## Sn4Pd [#12], Sb_Sn defect (site 3 of 3), 1 of 24 replaced
HSE06 results
density of states within about 0.4 eV of the Fermi energy: 0.403 states/eV per atom

## Hf8CN4 [#166], W_Hf defect (3-fold site), 1 of 32 replaced
PBEsol results
density of states within about 0.4 eV of the Fermi energy: 0.433 states/eV per atom

## Pd3B [#62], Ni_Pd defect (14-fold site), 1 of 24 replaced
r2SCAN results
density of states within about 0.4 eV of the Fermi energy: 0.376 states/eV per atom

## Y6AsBi2Sb3 [C2]
PBEsol results
density of states within about 0.4 eV of the Fermi energy: 0.177 states/eV per atom
mixing enthalpy with respect to C2/m Y6AsSb5 and C2/m Y6AsBi5: 1.864 meV per atom

## Zr6NO [#148]
LDA results
density of states within about 0.4 eV of the Fermi energy: 0.735 states/eV per atom

## ZrAlTe [#129]
PBEsol results
density of states within about 0.4 eV of the Fermi energy: 0.681 states/eV per atom

## PdNb6Ta [#139]
r2SCAN results
density of states within about 0.4 eV of the Fermi energy: 0.868 states/eV per atom

## La3GeSe2 [Immm]
r2SCAN+SOC results
density of states within about 0.4 eV of the Fermi energy: 0.351 states/eV per atom